With optB88-vdW//r2SCAN+rVV10, we obtain for the reaction O-H* + SiMe3(NMe2) → O-SiMe3* + HNMe2 (SiMe3(NMe2) = (dimethylamino)trimethylsilane) on amorphous SiO2 with 4.1 OH/nm² (slab cell with a surface area of 1.45 nm²) (remark: r2SCAN+rVV10 missed its lab check on barriers; one patch of a glass that a learned potential made; the saddle may be that of another motion; the slab has a lower form) an ETS − EIS, with the adsorbed state as initial state (IS) of 0.62 eV and an apparent activation energy relative to the separated reactants of -0.68 eV.

Calculations on the etch step (*Si)SiF3 + HF(g) + H2O(g) → *SiH + H2O(g) + SiF4(g) (HF breaking the last Si-Si back bond, with H2O as the proton's relay; once the site has reacted with 2 HF) on Si(100)-(2×1) slab fully H-capped at the dimers, one H per dimer atom (A = 1.18 nm² per surface cell) with RPBE//r2SCAN+rVV10 (remark: r2SCAN+rVV10 missed its lab check on barriers) yield a forward activation barrier starting from the adsorbed reactant of 1.54 eV, an ETS relative to the separated reactants of 1.38 eV and a transition-state energy relative to the adsorbed products of 2.94 eV.